With r2SCAN+rVV10, we obtain for Ge13Sb13Te32 [No. 1] a crystal density of 6.09 g/cm^3, a signed distance to the hull of all other phases (positive above) of 66 meV atom⁻¹, a cohesive energy per atom of 2.96 eV/atom and a total DOS at the Fermi energy of 0.16 per eV per atom.